We ran hybrid DFT (HSE06) on orthorhombic NbReS$_{2}$Te$_{2}$ (No. 44) (remark: doubtful: it includes the strain energy of another functional's geometry) and found that its E$_{form}$ is -0.66 eV per atom. We ran BEEF-vdW on monoclinic Mg$_{4}$Zr$_{4}$Pd$_{3}$Pt$_{5}$ (No. 8) and found that its E$_{form}$ is -0.81 eV per atom. We ran DFT (LDA) on rhombohedral Y$_{3}$Au$_{2}$Al$_{7}$ (No. 166) (remark: doubtful: it includes the strain energy of another functional's geometry) and found that its E$_{form}$ is -0.64 eV per atom. When hexagonal Li$_{6}$AsSb (No. 187) is calculated with rVV10 (remark: doubtful: it includes the strain energy of another functional's geometry), the E$_{form}$ is -0.67 eV per atom.